Calculated properties

PBEsol run on tetragonal Zr5Ni2Ag (#115) finished: volume = 18.1 Å³/atom
PET-OMat-S (machine-learned potential) run on CdHg3S3Te (R3m) finished: elastic constant C44 = 12.68 GPa, Poisson's ratio (Hill average) = 0.349, longitudinal speed of sound in a polycrystal = 3.086 km/s, transverse speed of sound in a polycrystal = 1.487 km/s, elastic Debye temperature = 161.7 K
HSE06+D3(BJ) run on triclinic C10H6Br6N2O2 (#2) (remark: doubtful) finished: hole mass (harmonic mean over directions) = 2.522 m_e
HSE06 run on rhombohedral NaLiTiTeO6 (#146) finished: formation energy = -2.08 eV/atom
SevenNet-0 (machine-learned potential) run on monoclinic La4PdO7 (#12) finished: formation energy = -3.00 eV/atom
PBEsol run on monoclinic ZrTi2VC4 (#12), ε_biax = -1.2% in the (001) plane (remark: doubtful: the average over energy may be far from the value at the Fermi level itself, and can even change the other way) finished: density of states within about 0.2 eV of the Fermi level = 0.280 states/eV per atom
PBE0 run on monoclinic SnPt3S8 (#12), ε_biax = +2.4% in the (100) plane finished: theoretical band gap = 1.77 eV
PBEsol run on cubic niobium (#225) (remark: doubtful: the cell is unstable against strain in DFT) finished: elastic constant C11 = -25.23 GPa, elastic constant C12 = 275.8 GPa, elastic constant C44 = -63.15 GPa
PET-OMat-S (machine-learned potential) run on monoclinic RbAsH4 (#5) (remark: doubtful: it relaxed to a cell whose proportions differ from the given one's by over 8%) finished: volume = 18.7 Å³/atom
PBEsol run on Sr4Pt3P (Pmm2) finished: lowest optical phonon at the zone centre (negative if imaginary) = 37.24 cm⁻¹
HSE06 run on YZrTiNi9 (R3m), -1% biaxial strain in the (0001) plane finished: volume = 12.9 Å³/atom
PET-OMAD-S (machine-learned potential) run on tetragonal RuPt (#123), +2.25% [001]/[100] shear strain (remark: without LO-TO splitting) finished: highest zone-center phonon frequency = 210 cm-1